interstitial O near the polar-face SiO$_2$/4H-SiC interfaces, model 3, d = 2.8 Å into a-SiO$_2$, interface 1 (4H-SiC Si face, (0001)), 2Si bonded at charge 0, 2Si bonded at charge -2 / DFT (r2SCAN) (remark: one site in one model; the defect moves or rebonds away from this site; the same calculation in HSE06 missed its lab check) / effective correlation energy U (negative for negative-U behavior), charge state -1: 0.73 eV
diamond-cubic Ge, substitutional Mo dopant (Mo$_{Ge}$), at the measured lattice, charge 0, spin 1, about Td symmetry, nucleus: Mo with 4 Ge at 2.48 to 2.49 Å, part of the defect and with the most spin / PBEsol on HSE06 geometries (remark: transition-metal guests' couplings missed their lab check; the orbital term is left out, and may be large) / ⁹⁵Mo Fermi contact coupling: 18.2 MHz / anisotropic ⁹⁵Mo hyperfine constant b (A∥ = a + 2b): 0.00 MHz
zircon-type ZrSiO$_4$, Sb hopping between interstitial positions, path: the lowest for long-range travel along one line, charge +3 / DFT-PBEsol (remark: not checked against measurements) / ΔP$_{min}$, lowest principal value of the transition-state elastic dipole tensor less the orientational average of the ground-state one (P > 0 for expansion): -6.1 eV / middle principal value of the elastic dipole difference between the transition state and the orientational average of the ground state, positive for expansion: -4.7 eV / largest principal value of the saddle-point elastic dipole tensor relative to the orientationally averaged ground-state dipole tensor (positive for lattice expansion): -0.3 eV
exchange reaction SiBr$_4$(g) + BCl$_3$(g) → SiBr$_3$Cl(g) + BBrCl$_2$(g) / ωB97X-D3(BJ) / first reactant's reacting Si–Br bond length: 2.18 angstrom / Mayer bond order in reactant 1 of the Si–Br bond involved in the reaction: 1.26 / Hirshfeld charge of Si in the first reactant: 0.25 e / length of the boron–chlorine bond that reacts in the second reactant: 1.74 angstrom / Mayer bond order (MBO) of the reactive B–Cl bond in the second reactant: 1.33 / Hirshfeld partial charge on the B atom of the second reactant: 0.16 e